Simulation summary

P substituting for S (site 1 of 3) in WReS3Se (P3m1) (16.7% P) was studied in RPBE, where its average DOS within approximately ±0.4 eV of the Fermi level equals 0.245 states/eV per atom.

Within GGA-PBE, Ca on the Y site in HfYC₄ (#47) (16.7% Ca) is found to have an average DOS within approximately ±0.4 eV of the Fermi level of 0.211 states/eV per atom.